{"compound": "SiCl2I* dissociation to SiCl2* and I* on C54-phase TiSi2(131) with mixed Si/Ti termination (indexed with a < b < c)", "method": "rev-vdW-DF2", "Si-I bond length in the transition state (breaking bond) [angstrom]": 2.97, "magnitude of the imaginary frequency at the transition state in the rigid-slab approximation [cm⁻¹]": 47, "transition-state net Bader charge of the adsorbate [e]": -0.64, "ΔE_ZPE‡ for the forward reaction [eV]": -0.01}
{"compound": "SiFI_ads → SiF_ads + I_ads on silicon-terminated NbSi2(10-12)", "method": "rev-vdW-DF2", "Si-I bond length in the transition state (breaking bond) [angstrom]": 2.85, "magnitude of the imaginary frequency at the transition state in the rigid-slab approximation [cm⁻¹]": 89, "transition-state net Bader charge of the adsorbate [e]": -0.45, "ΔE_ZPE‡ for the forward reaction [eV]": -0.01}
{"compound": "elementary step cyclo[C(CH2CH3)(SiI3)CHCHCHCH]* ⟶ cyclo[C(CH2CH3)(SiI2)CHCHCHCH]* + I* on the Ni-terminated (100) facet of δ-Ni2Si in the cell setting b < a < c", "method": "rev-vdW-DF2", "Si-I bond length in the transition state (breaking bond) [angstrom]": 2.54, "magnitude of the imaginary frequency at the transition state in the rigid-slab approximation [cm⁻¹]": 51, "transition-state net Bader charge of the adsorbate [e]": -0.14, "ΔE_ZPE‡ for the forward reaction [eV]": -0.01}
{"compound": "the reaction SiBr3I* → SiBr3* + I* on Si-terminated TaSi2(10-12)", "method": "rev-vdW-DF2", "Si-I bond length in the transition state (breaking bond) [angstrom]": 2.81, "magnitude of the imaginary frequency at the transition state in the rigid-slab approximation [cm⁻¹]": 47, "transition-state net Bader charge of the adsorbate [e]": -0.36, "ΔE_ZPE‡ for the forward reaction [eV]": -0.02}
{"compound": "dissociation of adsorbed SiHI into adsorbed SiH and I on Ni/Si-terminated NiSi(010) (b < a < c setting)", "method": "rev-vdW-DF2", "Si-I bond length in the transition state (breaking bond) [angstrom]": 2.80, "magnitude of the imaginary frequency at the transition state in the rigid-slab approximation [cm⁻¹]": 40, "transition-state net Bader charge of the adsorbate [e]": -0.17, "ΔE_ZPE‡ for the forward reaction [eV]": -0.02}
{"compound": "I loss from SiCl2I* to give SiCl2* and I* on the Si-terminated (10-11) facet of hexagonal-phase MoSi2", "method": "rev-vdW-DF2", "remark": "the surface itself rearranges", "Si-I bond length in the transition state (breaking bond) [angstrom]": 3.04, "magnitude of the imaginary frequency at the transition state in the rigid-slab approximation [cm⁻¹]": 118, "transition-state net Bader charge of the adsorbate [e]": -0.45, "ΔE_ZPE‡ for the forward reaction [eV]": -0.01}
{"compound": "*SiH3I → *SiH3 + *I on t-WSi2(112) (tetragonal phase, Si-terminated)", "method": "rev-vdW-DF2", "Si-I bond length in the transition state (breaking bond) [angstrom]": 2.62, "magnitude of the imaginary frequency at the transition state in the rigid-slab approximation [cm⁻¹]": 110, "transition-state net Bader charge of the adsorbate [e]": 0.00, "ΔE_ZPE‡ for the forward reaction [eV]": -0.02}
{"compound": "cleavage of surface-bound SiI into adsorbed I and Si atoms on the Co/Si-terminated (100) facet of CoSi", "method": "rev-vdW-DF2", "Si-I bond length in the transition state (breaking bond) [angstrom]": 4.33, "magnitude of the imaginary frequency at the transition state in the rigid-slab approximation [cm⁻¹]": 27, "transition-state net Bader charge of the adsorbate [e]": -0.14, "ΔE_ZPE‡ for the forward reaction [eV]": 0.00}
{"compound": "surface reaction SiI4* → SiI3* + I* on the Si-terminated IrSi(011) surface (axes b < a < c)", "method": "rev-vdW-DF2", "remark": "it probably has a faster way to split; an earlier saddle may be higher; a reactant or product has no intact minimum", "Si-I bond length in the transition state (breaking bond) [angstrom]": 3.60, "magnitude of the imaginary frequency at the transition state in the rigid-slab approximation [cm⁻¹]": 22, "transition-state net Bader charge of the adsorbate [e]": -0.65}
{"compound": "SiH3I(ads) → SiH3(ads) + I(ads) on TiSi(210) (Si termination, b < c < a setting)", "method": "rev-vdW-DF2", "remark": "it probably has a faster way to split", "Si-I bond length in the transition state (breaking bond) [angstrom]": 3.13, "magnitude of the imaginary frequency at the transition state in the rigid-slab approximation [cm⁻¹]": 49, "transition-state net Bader charge of the adsorbate [e]": -0.74, "ΔE_ZPE‡ for the forward reaction [eV]": -0.01}
{"compound": "SiFI2_ads → SiFI_ads + I_ads on silicon-terminated CoSi2(111)", "method": "rev-vdW-DF2", "Si-I bond length in the transition state (breaking bond) [angstrom]": 2.71, "magnitude of the imaginary frequency at the transition state in the rigid-slab approximation [cm⁻¹]": 20, "transition-state net Bader charge of the adsorbate [e]": -0.08, "ΔE_ZPE‡ for the forward reaction [eV]": -0.01}
{"compound": "surface decomposition of SiFI3* to SiFI2* + I* on the Si termination of NiSi2(111)", "method": "rev-vdW-DF2", "remark": "the saddle is mainly another motion than the bond's breaking", "Si-I bond length in the transition state (breaking bond) [angstrom]": 2.49, "magnitude of the imaginary frequency at the transition state in the rigid-slab approximation [cm⁻¹]": 92, "transition-state net Bader charge of the adsorbate [e]": -0.10, "ΔE_ZPE‡ for the forward reaction [eV]": -0.02}